Calculated properties

rev-vdW-DF2 predicts that Hf2Sn3S4Se6 [P3m1] (-1.5% biaxial strain in the (0001) plane) has an energy relative to the unstrained cell of 4.986 meV/atom and a mean in-plane stress, positive in tension of -2.164 GPa.
DFT-PBEsol gives Ru4Rh2NiAl7 [C2/m] a lowest optical phonon at the zone centre (negative if imaginary) of 143.1 cm⁻¹.
DFT-HSE06 predicts that HfTiO4 [Cmmm] (on the lattice of HfGeO4) has an elastic Debye temperature of 593.2 K.
DFT-HSE06 predicts that NbCr4Al3 [P4/mmm] has a density of states within about 0.2 eV of the Fermi level of 0.301 states/eV per atom, a spin polarisation near the Fermi level of -22.67 % and a largest spin moment on one atom of 3.281 μB.
DFT-PBEsol predicts that Nb2PbS6 [No. 162] (on the lattice of PbRu2S6) has a theoretical band gap of 0.00 eV.
DFT-HSE06 predicts that Rh3Li2NaS6 [No. 148] (+0.8% uniaxial strain along [0001]) has a theoretical smallest direct gap of 2.154 eV, a hole mass (harmonic mean over directions) of 1.490 m_e, an energy relative to the unstrained cell of 0.268 meV/atom and a uniaxial stress, positive in tension of 0.658 GPa.
DFT-HSE06 gives BiSc8SbTe6 [No. 42] (+2% uniaxial strain along [010], other dimensions held) a theoretical band gap of 0.00 eV.
HSE06+D3 gives Zr2TiS4Se2 [P3m1] (+1% uniaxial strain along [11-20]) a volume of 23.0 Å³ per atom.
r²SCAN+D3(BJ)-ATM gives PtTa8 [No. 139] a formation energy of -0.21 eV per atom.
SCAN gives Al11Ti5 [No. 99] (+2.4% uniaxial strain along [110]) a density of states within about 0.4 eV of the Fermi level of 0.447 states/eV per atom.
HSE03 gives RuIrMnTi [No. 131] a density of states within about 0.2 eV of the Fermi level of 0.421 states/eV per atom, a spin polarisation near the Fermi level of 75.10 % and a largest spin moment on one atom of 4.073 μB.
WC predicts that Hg3Cd2S2Te3 [No. 8] has a theoretical band gap of 0.00 eV.
DFT-PBEsol predicts that MoSi2-type Zr2Pd [I4/mmm] (remark: doubtful: the cell isn't fully relaxed) has a density of states within about 0.2 eV of the Fermi level of 1.633 states/eV per atom and a mean Fermi velocity of 2.363 10⁵ m/s.
PBEsol+DMFT predicts that CuMn4Hf5 [No. 123] (+2.4% uniaxial strain along [110], other dimensions held) has a largest lasting moment of a d shell in the paramagnet of 0.887 μB, a largest instantaneous moment of a d shell of 2.090 μB and a mass enhancement of the quasiparticles of 1.517.
PBEsol+DMFT predicts that Ta2MoWS8 [Pmm2] has a largest lasting moment of a d shell in the paramagnet of 0.127 μB, a largest instantaneous moment of a d shell of 1.746 μB and a mass enhancement of the quasiparticles of 1.032.
DFT (LDA) predicts that RuPdSi2 [No. 99] (on the lattice of NiPdSi2) has a density of states within about 0.2 eV of the Fermi level of 0.586 states/eV per atom and a mean Fermi velocity of 2.656 10⁵ m/s.
WC gives indium phosphate (InPO4) [No. 180] (remark: doubtful: it includes the strain energy of another functional's geometry) a formation energy of -1.88 eV per atom.
DFT-PBEsol gives Ta4IrZn3 [Pmmm] a density of states within about 0.2 eV of the Fermi level of 0.509 states/eV per atom, a shear modulus (Hill average) of 75.33 GPa, a Young's modulus (Hill average) of 200.6 GPa, a Poisson's ratio (Hill average) of 0.332, a longitudinal speed of sound in a polycrystal of 4.483 km/s and a transverse speed of sound in a polycrystal of 2.250 km/s.
MACE-MPA-0 (machine-learned potential) gives Ru3V [No. 221] a shear modulus (Hill average) of 112.5 GPa, a Young's modulus (Hill average) of 295.4 GPa, an elastic constant C11 of 361.8 GPa, an elastic constant C12 of 212.8 GPa, an elastic constant C44 of 148.4 GPa and a Poisson's ratio (Hill average) of 0.312.
DFT-PBEsol predicts that NbSi2O6 [No. 162] (+0.75% uniaxial strain along [0001]) has a theoretical band gap of 0.00 eV.
DFT-PBEsol predicts that Hf4N2AsS [No. 187] has a volume of 14.5 Å³ per atom.
TM predicts that Ne [Fm-3m] (at 4.5 GPa) has a mean electron effective mass of 0.71 electron masses. As measured, Ne (solid, Fm-3m) at ambient pressure has an electron mass of 0.5 m_e (from Wannier series of CH3I impurity, impurity exciton spectra).
LAK gives MoAlN2 [No. 164] (on the lattice of CrMoN2) a density of states within about 0.2 eV of the Fermi level of 0.265 states/eV per atom and a mean Fermi velocity of 6.299 10⁵ m/s.
r²SCAN+D3(BJ) gives C28H24N2O4S4 [No. 2] a lowest optical phonon at the zone centre (negative if imaginary) of 44.87 cm⁻¹.